At the WC level, Hg2Zn2BeTe5 in No. 6 (remark: doubtful: it includes the strain energy of another functional's geometry) shows an energy of mixing from BeZn4Te5 and BeHg4Te5 in the R3m structure of 7.766 meV/atom.
According to HSE06, Hg3Zn5Be2Te10 in No. 6 (remark: doubtful: it includes the strain energy of another functional's geometry) has an energy of mixing from BeZn4Te5 and BeHg4Te5 in the R3m structure of 3.786 meV/atom.